Computed values

crystal, space group, case, method, remark, result
orthorhombic Sn2SSe, No. 38, -, rVV10, -, crystallographic density Dx 5.394 g/cm3; nearest-neighbor distance averaged over all atoms 2.693 angstrom; cell length a 4.265 angstrom; b-axis lattice constant 4.245 angstrom; lattice parameter c 11.85 angstrom; Sn-site bond length averaged over the 5 nearest neighbours 2.952 angstrom
spinel MnCr2S4, No. 227, -, MACE-MPA-0 (machine-learned potential), not the ground state, frequency of the lowest Γ-point optical mode (negative values denote imaginary frequencies) 84.42 1/cm
triclinic BaFe2P2O8, No. 2, under uniaxial strain of +0.8% in the [010] direction, DFT (r2SCAN), doubtful: the cell's symmetry or starting geometry may have kept it from a lower structure, strain energy per atom 1.745 meV per atom; uniaxial stress (tension positive) 2.223 GPa
monoclinic ZrTiSn2S8 (zirconium titanium tin sulfide), No. 12, -3.6% biaxial strain parallel to (001), DFT-PBEsol, -, V/N 20.9 Å^3/atom